First-principles data

Formula & Symmetry & Case & Theory & Result \\
\hline
Bi1 Ge1 Sb1 Te4 & R3m, #160 & two-dimensional (2D) nanosheet, 2 ML & rev-vdW-DF2 & average nearest-neighbor distance 3.024 Å; thickness d from the bottommost to the topmost atom 24.74 Å; average layer spacing d$_{avg}$ 13.78 Å \\
(110)-oriented CoCuNi surface & I4mm & film thickness 7.1 Å & PBE & average nearest-neighbor distance 2.423 Å; slab thickness between the outermost nuclei 5.337 Å; shortest interatomic contact 2.379 Å \\
(11$\bar{2}$0)-oriented C$_2$SiZr surface & R3m & film thickness 6.6 Å & PBE & average nearest-neighbor distance 1.934 Å; slab thickness between the outermost nuclei 5.343 Å; shortest interatomic contact 1.829 Å \\
indium metal & - & (110) surface slab, t ≈ 15 Å, outermost In atoms replaced with Sn & PBE & average nearest-neighbor distance 3.333 Å; thickness d from the bottommost to the topmost atom 12.32 Å; shortest interatomic distance between a substituted site and the remainder of the film 3.319 Å \\
(010)-oriented Ga$_3$PSb$_2$ surface & Imm2 & film thickness 6.3 Å & PBE & average nearest-neighbor distance 2.506 Å; slab thickness between the outermost nuclei 4.769 Å; shortest interatomic contact 2.406 Å \\
(010)-oriented GaSbSrZr surface & Amm2 & film thickness 6.3 Å & PBE & average nearest-neighbor distance 2.814 Å; slab thickness between the outermost nuclei 5.114 Å; shortest interatomic contact 2.649 Å \\
(11$\bar{2}$0)-oriented Al$_2$As$_5$Ga$_3$ surface & R3m & film thickness 4.0 Å & PBEsol & average nearest-neighbor distance 2.395 Å; slab thickness between the outermost nuclei 2.507 Å; shortest interatomic contact 2.392 Å \\
(11$\bar{2}$0)-oriented GaInNSb surface & R3m & film thickness 7.8 Å & PBEsol & average nearest-neighbor distance 2.139 Å; slab thickness between the outermost nuclei 7.248 Å; shortest interatomic contact 1.861 Å \\
(001)-oriented MoPt$_2$ surface & Immm & film thickness 12.4 Å & PBEsol & average nearest-neighbor distance 2.697 Å; slab thickness between the outermost nuclei 10.84 Å; shortest interatomic contact 2.673 Å \\
(010)-oriented MnP-type palladium monosilicide surface & Pnma & film thickness 8.6 Å & PBEsol & average nearest-neighbor distance 2.386 Å; slab thickness between the outermost nuclei 6.662 Å; shortest interatomic contact 2.350 Å \\
CuTh$_2$ & - & (101) surface slab, t ≈ 9 Å, outermost Cu atoms replaced with Au & PBEsol & average nearest-neighbor distance 2.945 Å; thickness d from the bottommost to the topmost atom 7.241 Å; shortest interatomic distance between a substituted site and the remainder of the film 2.957 Å \\
(11$\bar{2}$0)-oriented N$_2$NbTi surface & P$\bar{6}$m2 & film thickness 5.9 Å & PBE & average nearest-neighbor distance 2.032 Å; slab thickness between the outermost nuclei 4.294 Å; shortest interatomic contact 1.949 Å \\
(001)-oriented rock-salt lead monoselenide surface & - & film thickness 6.1 Å & PBEsol & average nearest-neighbor distance 2.794 Å; slab thickness between the outermost nuclei 2.844 Å; shortest interatomic contact 2.794 Å \\
(110)-oriented ClCsITl surface & P4mm & film thickness 7.0 Å & PBE & average nearest-neighbor distance 3.146 Å; slab thickness between the outermost nuclei 3.543 Å; shortest interatomic contact 2.918 Å \\
(010)-oriented Ge$_2$SSe surface & Cm & film thickness 9.6 Å & PBEsol & average nearest-neighbor distance 2.447 Å; slab thickness between the outermost nuclei 7.633 Å; shortest interatomic contact 2.294 Å \\
Hg5S3Se2 & R3m & (11-20) surface, 4.2 Å film & PBEsol & average nearest-neighbor distance 2.474 Å; slab thickness between the outermost nuclei 2.711 Å; shortest interatomic contact 2.414 Å \\
(110)-oriented cubic strontium dichloride surface & - & film thickness 17.1 Å & r²SCAN & average nearest-neighbor distance 2.974 Å; slab thickness between the outermost nuclei 14.97 Å; shortest interatomic contact 2.877 Å \\
diyttrium triselenide & R$\bar{3}$m & free-standing 2D crystal, 1-layer slab & PBE+D3(BJ) & average nearest-neighbor distance 2.792 Å; thickness d from the bottommost to the topmost atom 6.479 Å; a 4.094 Å \\
alpha-quartz SiO2 & P3221 & (0001) surface, 7.3 Å film & PBEsol & average nearest-neighbor distance 1.587 Å; slab thickness between the outermost nuclei 6.449 Å; shortest interatomic contact 1.520 Å \\
(001)-oriented Ge$_3$Y surface & Cmcm & film thickness 3.9 Å & r²SCAN & average nearest-neighbor distance 2.569 Å; slab thickness between the outermost nuclei 2.287 Å; shortest interatomic contact 2.444 Å \\
(100)-oriented AlGaS$_3$ surface & C2/m & film thickness 7.6 Å & PBE & average nearest-neighbor distance 2.319 Å; slab thickness between the outermost nuclei 5.491 Å; shortest interatomic contact 2.295 Å \\
C$_2$NbTa & - & (110) surface slab, approx. thickness: 11 Å, orientation: {100} (parent cubic basis), substitution: Hf for outermost Nb & PBEsol & average nearest-neighbor distance 2.184 Å; thickness d from the bottommost to the topmost atom 9.052 Å; shortest interatomic distance between a substituted site and the remainder of the film 2.199 Å \\
SnGeSb2Te5 & Cm & (010) surface, 6.2 Å film & r²SCAN & average nearest-neighbor distance 2.785 Å; slab thickness between the outermost nuclei 3.603 Å; shortest interatomic contact 2.699 Å \\
HfS$_4$Ti & P2/m & free-standing 2D crystal, 1-layer slab & r2SCAN+D3(BJ) & average nearest-neighbor distance 2.456 Å; thickness d from the bottommost to the topmost atom 2.874 Å; a 3.527 Å; b-axis lattice constant 6.101 Å \\
(0001)-oriented C$_2$Zr$_3$ surface & R$\bar{3}$c & film thickness 8.0 Å & PBEsol & average nearest-neighbor distance 2.244 Å; slab thickness between the outermost nuclei 5.111 Å; shortest interatomic contact 2.210 Å \\
Sn3V2O8 & C2 & sheet, 2 layers & rev-vdW-DF2 & average nearest-neighbor distance 1.834 Å; thickness d from the bottommost to the topmost atom 11.58 Å; average layer spacing d$_{avg}$ 6.704 Å \\
Sc3InN4 & C2/m & (010) surface, 6.4 Å film & PBEsol & average nearest-neighbor distance 2.076 Å; slab thickness between the outermost nuclei 4.768 Å; shortest interatomic contact 2.029 Å \\
(110)-oriented AlHfPd surface & F$\bar{4}$3m & film thickness 8.7 Å & PBEsol & average nearest-neighbor distance 2.560 Å; slab thickness between the outermost nuclei 6.312 Å; shortest interatomic contact 2.529 Å \\
rhombohedral diantimony triselenide & - & free-standing 2D crystal, 1-layer slab & PBE+D3(BJ) & average nearest-neighbor distance 2.828 Å; thickness d from the bottommost to the topmost atom 6.895 Å; a 3.997 Å \\
(100)-oriented AgTi surface & P4/nmm & film thickness 5.7 Å & LDA & average nearest-neighbor distance 2.679 Å; slab thickness between the outermost nuclei 4.200 Å; shortest interatomic contact 2.596 Å \\
(11$\bar{2}$0)-oriented MoN$_2$W surface & P3m1 & film thickness 4.4 Å & PBEsol & average nearest-neighbor distance 1.954 Å; slab thickness between the outermost nuclei 3.161 Å; shortest interatomic contact 1.909 Å \\
(11$\bar{2}$0)-oriented CNTiW surface & P3m1 & film thickness 4.3 Å & LDA & average nearest-neighbor distance 2.013 Å; slab thickness between the outermost nuclei 2.701 Å; shortest interatomic contact 1.954 Å \\